Calculations on M'-YTaO4 in P2/c with DFT (PBEsol) yield a shortest Ta–X distance (X any atom) of 1.876 angstrom.